Calculated properties

Th2Ga (space group I4/mcm)
functional: DFT (PBE)
energy of formation: -0.37 eV per atom